Calculated properties

Within r2SCAN+rVV10, Hg2Ga2Br7 (Cm) is found to have a 5d orbital population per Hg atom (occupied states) of 10, an E_F-referenced center of mass of the occupied Hg 5d partial DOS of -6.10 eV, a 4s orbital population per Ga atom (occupied states) of 1.0, an E_F-referenced center of mass of the occupied Ga 4s partial DOS of -8.91 eV, a 4p orbital population per Ga atom (occupied states) of 1.6 and a 4p orbital population per Br atom (occupied states) of 5.3.
Within DFT-r2SCAN, monoclinic MgIn2F8 (C2/m) is found to have a 5s orbital population per In atom (occupied states) of 0.4, a centroid of the occupied In 5s PDOS (E_VBM = 0) of -4.39 eV, a 5p orbital population per In atom (occupied states) of 0.5, a centroid of the occupied In 5p PDOS (E_VBM = 0) of -2.75 eV, a 2p orbital population per F atom (occupied states) of 5.7 and a centroid of the occupied F 2p PDOS (E_VBM = 0) of -1.60 eV.
cubic CuGaAl (F-43m) was studied in DFT-r2SCAN, where its 3p orbital population per Al atom (occupied states) equals 2.1 and its E_F-referenced center of mass of the occupied Al 3p partial DOS equals -3.98 eV.
Rb4PbU3O12 (Im-3m) was studied in DFT-r2SCAN, where its 4p orbital population per Rb atom (occupied states) equals 5.9, its centroid of the occupied Rb 4p PDOS (E_VBM = 0) equals -9.39 eV, its 6s orbital population per Pb atom (occupied states) equals 1.8, its centroid of the occupied Pb 6s PDOS (E_VBM = 0) equals -5.36 eV, its 6p orbital population per Pb atom (occupied states) equals 0.9 and its centroid of the occupied Pb 6p PDOS (E_VBM = 0) equals -3.48 eV.